Simulation summary

The 1s core orbital of nitrogen in cadmium carbodiimide (CdCN2) (R-3m) (reference: TiN, in space group 225) was studied in DFT-r2SCAN, where its core-level binding energy referenced to the VBM equals 396.86 eV, its core-level binding energy shift equals -0.31 eV, its initial-state shift equals -1.83 eV and its final-state contribution to the core-level shift equals 1.52 eV. Within DFT-r2SCAN, the 3d core orbital of niobium in 3R-niobium(IV) sulfide (reference: niobium, in space group 229) is found to have a core-level binding energy referenced to the VBM of 203.60 eV, a core-level binding energy shift of 1.30 eV, an initial-state shift of 1.11 eV and a final-state contribution to the core-level shift of 0.19 eV. Within DFT-r2SCAN, the 1s core orbital of oxygen in γ-tellurium(IV) oxide (reference: IrO2, in space group 136) is found to have a core-level binding energy referenced to the VBM of 528.71 eV, a core-level binding energy shift of -1.29 eV, an initial-state shift of -2.61 eV and a final-state contribution to the core-level shift of 1.32 eV. The 3d core orbital of niobium in M-diniobium pentoxide (I4/mmm) (reference: niobium, in space group 229) was studied in DFT-r2SCAN, where its core-level binding energy referenced to the VBM equals 205.01 eV, its core-level binding energy shift equals 2.71 eV, its initial-state shift equals 0.87 eV and its final-state contribution to the core-level shift equals 1.85 eV. Within DFT-r2SCAN, the 3d core orbital of ruthenium in RuIn3 (P42/mnm) (reference: ruthenium, in space group 194) is found to have a core-level binding energy referenced to the VBM of 279.13 eV, a core-level binding energy shift of -0.87 eV, an initial-state shift of -1.19 eV and a final-state contribution to the core-level shift of 0.32 eV. Within DFT-r2SCAN, the In 3d core level of ZnInAsTe (R3m) (reference: indium, in space group 139) is found to have a core-level binding energy referenced to the VBM of 443.97 eV, a core-level binding energy shift of 0.07 eV, an initial-state shift of -0.50 eV and a final-state contribution to the core-level shift of 0.57 eV. Within DFT-r2SCAN, the 3d core orbital of silver in chalcopyrite silver indium ditelluride (reference: silver, in space group 225) is found to have a core-level binding energy referenced to the VBM of 367.90 eV, a core-level binding energy shift of -0.40 eV, an initial-state shift of -1.09 eV and a final-state contribution to the core-level shift of 0.69 eV. The 3d core orbital of barium in hexagonal perovskite Ba5Ta4O15 (reference: barium, in space group 229) was studied in DFT-r2SCAN, where its core-level binding energy referenced to the VBM equals 777.65 eV, its core-level binding energy shift equals -2.85 eV, its initial-state shift equals -4.74 eV and its final-state contribution to the core-level shift equals 1.89 eV. The N 1s core level of Y2(CN2)3 (C2/m) (reference: TiN, in space group 225) was studied in DFT-r2SCAN, where its core-level binding energy referenced to the VBM equals 396.60 eV, its core-level binding energy shift equals -0.57 eV, its initial-state shift equals -2.32 eV and its final-state contribution to the core-level shift equals 1.75 eV. The 3d core orbital of tin in Zn2SnSiAs4 (I-4) (reference: white tin, in space group 141) was studied in DFT-r2SCAN, where its core-level binding energy referenced to the VBM equals 485.51 eV, its core-level binding energy shift equals 0.61 eV, its initial-state shift equals 0.05 eV and its final-state contribution to the core-level shift equals 0.56 eV. The 1s core orbital of oxygen in HP-clinoenstatite magnesium metasilicate was studied in DFT-HSE06, where its core-level binding energy referenced to the VBM equals 527.78 eV. Within DFT-HSE06, the 3d5/2 core orbital of silver in silver orthothiophosphate (Ag3PS4) (Pmn21) is found to have a core-level binding energy referenced to the VBM of 365.18 eV. The Sn 3d core level of TiSnO4 (I41md) (reference: white tin, in space group 141) was studied in DFT-r2SCAN, where its core-level binding energy referenced to the VBM equals 484.55 eV, its core-level binding energy shift equals -0.35 eV, its initial-state shift equals -1.98 eV and its final-state contribution to the core-level shift equals 1.62 eV. The 2p core orbital of titanium in Ca2TiSiO6 (Fm-3m) (reference: titanium, in space group 194) was studied in DFT-r2SCAN, where its core-level binding energy referenced to the VBM equals 455.96 eV, its core-level binding energy shift equals 2.16 eV, its initial-state shift equals 0.23 eV and its final-state contribution to the core-level shift equals 1.93 eV. The O 1s core level of SnNb2O6 (C2/c) was studied in DFT-HSE06, where its core-level binding energy referenced to the VBM equals 528.17 eV. Within DFT-r2SCAN, the 3d core orbital of indium in tetragonal thallium indium telluride (I4/mcm) (reference: indium, in space group 139) is found to have a core-level binding energy referenced to the VBM of 444.32 eV, a core-level binding energy shift of 0.42 eV, an initial-state shift of -0.11 eV and a final-state contribution to the core-level shift of 0.53 eV. Within DFT-HSE06, the 1s core orbital of oxygen in Ta2W2O11 (R-3m) is found to have a core-level binding energy referenced to the VBM of 526.69 eV. The 3d core orbital of strontium in Sr3P6O6N8 (P-3) (reference: strontium, in space group 225) was studied in DFT-r2SCAN, where its core-level binding energy referenced to the VBM equals 132.80 eV, its core-level binding energy shift equals -1.40 eV, its initial-state shift equals -3.42 eV and its final-state contribution to the core-level shift equals 2.02 eV. Within DFT-HSE06, the 1s core orbital of oxygen in Ca6MoO8 (I4/mmm) is found to have a core-level binding energy referenced to the VBM of 528.46 eV. Within DFT-r2SCAN, the Be 1s core level of zinc-blende BeS (F-43m) (reference: beryllium, in space group 194) is found to have a core-level binding energy referenced to the VBM of 111.54 eV, a core-level binding energy shift of -0.26 eV, an initial-state shift of -1.16 eV and a final-state contribution to the core-level shift of 0.90 eV. The 2p3/2 core orbital of silicon in beta-trisilicon tetranitride (P63/m) was studied in DFT-HSE06, where its core-level binding energy referenced to the VBM equals 99.75 eV. Within DFT-r2SCAN, the 2p core orbital of vanadium in SrNb2V2O11 (Cm) (reference: vanadium, in space group 229) is found to have a core-level binding energy referenced to the VBM of 514.26 eV, a core-level binding energy shift of 2.16 eV, an initial-state shift of 0.17 eV and a final-state contribution to the core-level shift of 1.99 eV. Within DFT-HSE06, the 2p3/2 core orbital of copper in Cu2AlBS4 (I-4) is found to have a core-level binding energy referenced to the VBM of 929.53 eV. Within DFT-r2SCAN, the 1s core orbital of oxygen in Sr3Cu3(PO4)4 (P21/c) (reference: IrO2, in space group 136) is found to have a core-level binding energy referenced to the VBM of 529.90 eV, a core-level binding energy shift of -0.10 eV, an initial-state shift of -2.52 eV and a final-state contribution to the core-level shift of 2.42 eV.